Computed values

With Boltzmann equation in r2SCAN, we obtain for SiO2 (R32) (temperature: 600) a mean width of the phonons, as a share of their frequency, at 600 K by the Boltzmann equation in r2SCAN of 9.00 %. With Boltzmann equation in r2SCAN, we obtain for the barium niobium oxide Ba4Nb2O9 (#150) (temperature: 600) a mean width of the phonons, as a share of their frequency, at 600 K by the Boltzmann equation in r2SCAN of 10.73 %.